At the LAK ΔSCF on r2SCAN geometries level, a Zr atom (bonded to 6 O at 2.03 to 2.31 Å and 1 F at 2.14 Å; bonded to the added F; 3.3 Å into the monoclinic ZrO2(010) from the electrode's outer plane) at F on O's site (2.0 Å into the monoclinic ZrO2(010) from the electrode's outer plane) in a stack of m-ZrO$_{2}$(010) with TiN(001) top and bottom electrodes and 5.5 additional O atoms per nm² (remark: atoms' shifts narrowly missed their lab check; one small model of the interface; a final state screened by an electron from the metal, up to 1 eV under the poorly screened one; the oxide's binding energies are probably too high) shows a ΔBE (Zr 3d, Fermi-referenced solid minus vacuum-referenced ZrF$_{4}$ gas) of -8.72 eV.